Compound & Space group & System & Functional & Mean isomer shift δ with respect to EuF$_3$ [mm/s] \\
\hline
Eu$_5$Bi$_3$ & P6$_3$/mcm, no. 193 & 151Eu Mössbauer spectrum & r²SCAN+rVV10 & -10.0 \\